Simulation summary

| crystal | case | functional | remark | result |
|---|---|---|---|---|
| a free-standing (001) film of 6 cation layers cut from polar orthorhombic (Pca21) ZrO2 | polar axis c, with 1 × (O²⁻ added on the positive face and O²⁻ taken off on the negative face) per 27 Å² cell, faces named by its polarization as cut | HSE06 on r²SCAN+rVV10 geometries | not checked against measurements; the film left that phase as it relaxed, and what it became depends on the search; the k-mesh can miss a band edge | ionization potential E<sub>vac</sub> − E<sub>VBM</sub> at the positively polarized surface 7.77 eV; ionization potential (IP) of the negative polar face 8.04 eV; χ (P⁺ surface) 2.72 eV; electron affinity χ of the negatively poled surface 2.99 eV; calculated band gap (counting any surface states) 5.05 eV |
| free-standing (110) slab of monoclinic (P21/c) HfO<sub>2</sub> with 8 cation layers | clean slab with optimized in-plane lattice vectors, areas as cleaved | HSE06 on r²SCAN+rVV10 geometries | this method missed its lab check; the k-mesh can miss a band edge | E<sub>vac</sub> − E<sub>VBM</sub>(bulk) averaged over both surfaces 6.91 eV |
| a free-standing (101) film of 12 cation layers cut from polar orthorhombic (Pca21) Hf0.5Zr0.5O2 | polar axis c, Hf and Zr in alternate planes, with 1 × (OH⁻ added on the positive face and H⁺ added on the negative face) per 37 Å² cell | one-shot HSE06 on r²SCAN+rVV10 orbitals and geometries | not checked against measurements; sensitive to the arrangement of H; the k-mesh can miss a band edge | ionization potential E<sub>vac</sub> − E<sub>VBM</sub> at the positively polarized surface 7.01 eV; ionization potential (IP) of the negative polar face 6.58 eV; χ (P⁺ surface) 1.75 eV; electron affinity χ of the negatively poled surface 1.33 eV; calculated band gap (counting any surface states) 5.25 eV |